The Be_{Si}-O_{i} complex in 4H-SiC (4H polytype, charge -1, spin 1/2, on the quasi-cubic site of Si, about Cs symmetry, nucleus: C with 1 O at 1.36 Å and 2 Si at 1.81 Å, with the most spin) was studied in DD-PBE0 on HSE06 geometries, where its isotropic ¹³C hyperfine coupling constant equals 67.4 MHz, its anisotropic ¹³C HFC A_aniso (A∥ = A_iso + 2A_aniso) equals 66.2 MHz and its net spin within the atom's Voronoi cell equals 0.659 electrons.

Within GGA-PBEsol, a single Zn adatom at a close-packed step on the Rh(100) surface (remark: the same calculation in r2SCAN+rVV10 missed its lab check on metal adatoms) is found to have an E_ads at the step foot (vs. free atom, negative = bound) of -2.924 eV.

The band of the Si-H stretch of SiH bonded to B, two Si and Sn (one mode per cell) at the reacting site after the step BH3(g) → BH2* + H* (at the two atoms of one dimer (bare Si and bare Sn)) on Si(001)-2×1 surface without adsorbates (2.4 nm² surface cell) was studied in r2SCAN+rVV10 (remark: the product may have lower forms), where its d_avg of the bonds involved in the stretching mode equals 1.504 Å and its longitudinal interatomic force constant (Cartesian IFC) of the bond equals 14.8 eV/Å².

a near-interface interstitial H atom in the Al2SiO5-on-GaN(0001) stack (a-Al2SiO5 on N-face GaN(000-1), interface 2, 2.8 Å into the a-Al2SiO5, 1 O neighbours for q = +1, 1 Al for q = -1) was studied in TASK (remark: one site in one model; shallow levels aren't counted; its depth differs with its charge), where its equilibrium charge state with E_F = E_VBM of GaN equals 1 e and its most stable defect charge when the Fermi energy is at the bottom of the GaN conduction band equals -1 e.

An In atom (bonded to 5 O and 1 H; to 5 O without the defect; 1.88 Å from the defect) at interstitial H (charge -1; as H on metal; nearest metals In at 1.9 Å, In at 1.9 Å, In at 3.1 Å, In at 3.3 Å and Zn at 3.4 Å) in amorphous In-Zn oxide (In:Zn = 5:1) was studied in r²SCAN (remark: not checked against measurements; a learned potential made the glass; usually not the lowest form at this charge; without the cell's charged background, about 0.2 eV higher per unit of positive charge; with the core hole its sign may differ), where its In 1s XPS binding energy shift (initial-state approximation) referenced to the mean of all In sites in the defect-free film equals -0.69 eV and its In 1s binding energy shift in the initial-state approximation, relative to the same atom without the defect equals -0.46 eV.

The N_{O}-V_{O} complex in monoclinic HfO2 (on O bonded to 4 Hf at 2.20 Å on average and O bonded to 3 Hf at 2.08 Å on average, magnetization 1 μB per cell at charge +2 and 0 μB per cell at charge +1, not the lowest-energy form at charge +2) was studied in HSE06 + one-dimensional multiphonon theory (remark: one charge is never the lowest (negative U); the host also self-traps holes; such values missed their lab check badly, and real capture can be far faster), where its direct MPE hole capture cross section at room temperature (initial charge +1) equals 6.6e-18 cm², its direct MPE hole capture cross section at 150 K (initial charge +1) equals 8.9e-19 cm², its direct MPE hole capture cross section at 450 K (initial charge +1) equals 1.6e-17 cm², its hole capture coefficient C_p at room temperature by direct multiphonon capture, initial charge state +1 equals 4.3e-11 cm³/s and its E_a(σ_p) near 300 K, q = +1 before capture equals 0.06 eV.

wurtzite Al0.75Sc0.25N with Mg on 8.33% of the cation sites and Zr on 8.33% of the cation sites (stress-free, one quasi-random Al28Sc12Zr4Mg4N48 cell, lowest unconstrained path found for polarization reversal in 48 formula units) was studied in LDA (remark: not checked against measurements), where its polarization switching barrier equals 11.7 meV per formula unit.

Within r²SCAN, chlorine substituted for nitrogen at the (11-21) twin boundary in WC-structured TaN (N substitutional site, 1.5 Å off the boundary plane, 1 solute/0.66 nm²) (remark: not checked against measurements) is found to have an impurity segregation energy with respect to a substitutional lattice site in bulk TaN (negative if bound) of -1.51 eV.